| crystal | symmetry | case | method | remark | E<sub>f</sub> [eV atom⁻¹] | experiment |
|---|---|---|---|---|---|---|
| C5 Hf1 Si4 | Cm, No. 8 | - | r²SCAN | doubtful: it includes the strain energy of another functional's geometry | 0.55 | - |
| Al1 Au2 Li1 Zn1 | P3m1, No. 156 | - | PBEsol | - | -0.41 | - |
| Ge2 Rh1 Si1 Sr1 | I4mm, No. 107 | - | HSE06 | doubtful: it includes the strain energy of another functional's geometry | -0.62 | - |
| Co4 Mo1 Zr1 | F-43m, No. 216 | - | MS-PBEl | doubtful: a missing or small moment may come from starting with too little spin, or none | -0.03 | - |
| Li2 S4 Si1 Sr1 | I-42m, No. 121 | - | PBEsol | - | -1.43 | - |
| Br1 I1 Rb1 | C2/m, No. 12 | - | r²SCAN | - | -1.47 | - |
| F3 S1 Se2 Y3 | R32, No. 155 | - | PET-MAD-S 1.6+D3(BJ) (machine-learned potential) | - | -3.29 | - |
| ordered Ba<sub>2.5</sub>Ca<sub>1.5</sub>Cd | P1, No. 1 | - | PBEsol | - | -0.11 | - |
| Ga4 P4 S1 Zn1 | R3m, No. 160 | - | r2SCAN+D3(BJ)-ATM | doubtful: it includes the strain energy of another functional's geometry | -0.61 | - |
| C1 Mg1 Ni1 Rh2 | P4/mmm, No. 123 | - | LDA | - | -0.28 | - |
| Al1 Ba1 In1 Pd1 | R3m, No. 160 | - | PBEsol | - | -0.53 | - |
| Ag2 Ca1 Se2 | I4/mmm, No. 139 | - | RPA@r2SCAN | - | -0.84 | - |
| Cu2 Hg1 O4 | I4<sub>1</sub>/amd, No. 141 | - | rVV10 | doubtful: it includes the strain energy of another functional's geometry | -0.52 | - |
| ordered MgZn<sub>0.5</sub>Cd<sub>0.5</sub>TiO<sub>4</sub> | Imm2, No. 44 | - | optB86b-vdW | doubtful: it includes the strain energy of another functional's geometry | -2.67 | - |
| Ag2 Cd1 I4 | P-42m, No. 111 | - | PBEsol | - | -0.53 | - |
| Ba1 Cl6 Ni1 | R-3m, No. 166 | - | r2SCAN+rVV10 | - | -1.51 | - |
| As1 Ba1 H1 | P2<sub>1</sub>/m, No. 11 | - | r²SCAN | - | -0.91 | - |
| Al2 Cu1 Ni4 Zn1 | Cmmm, No. 65 | - | N12 | - | -0.45 | - |
| stannite Cu<sub>2</sub>CdSnSe<sub>4</sub> | - | - | PBEsol+D3 | doubtful: it includes the strain energy of another functional's geometry | -0.32 | - |
| LaSH | P-6m2 | - | PET-OMat-S (machine-learned potential) | - | -1.58 | - |
| O4 Sc2 Zn1 | R3m, No. 160 | - | RPA@r2SCAN | - | -3.14 | - |
| Al1 P1 S2 Se1 Te1 | P1, No. 1 | superlattice with a 2 + 2 repeat | PET-OMAD-S (machine-learned potential) | - | -0.36 | - |
| 1T-MnSe<sub>2</sub> | P-3m1, No. 164 | - | BEEF-vdW | doubtful: it relaxed to a cell whose proportions differ from the given one's by over 8% | -0.48 | MnSe2 (Pa-3): formation enthalpy -0.6236 eV/atom (single crystal, 298.15 K, recalculated from 630-760 K with estimated heat capacity, emf) |
| F3 H1 Li4 | Pm-3m, No. 221 | - | TM | - | -2.39 | - |